First-principles data

wurtzite cadmium sulphide, applied [0001]–[1-100] shear of +0.75%; r²SCAN; lowest ω_opt(Γ) (< 0 if imaginary): 42.01 cm-1; mean phonon thermal conductivity κph at a temperature of 300 K: 13.52 W/(m K); lattice thermal conductivity perpendicular to the c axis at room temperature: 13.32 W/(m K); κL,c(300 K): 13.92 W/(m K); κl,avg (300 K, no isotope scattering): 14.19 W/(m K); vs experimental value: unstrained CdS (P63mc): thermal conductivity 0.2 W/(cm K) (300 K); unstrained CdS (greenockite, P63mc): thermal conductivity 14 W/(m K) (in the basal plane); unstrained CdS (wurtzite, P63mc): thermal conductivity 20 W/(m K) (along c)
InAl4P3As2 (Imm2), -2.4% biaxial strain in the (001) plane; HSE06 (remark: without LO-TO splitting); highest phonon wavenumber at q = 0 (without LO–TO splitting): 464 cm-1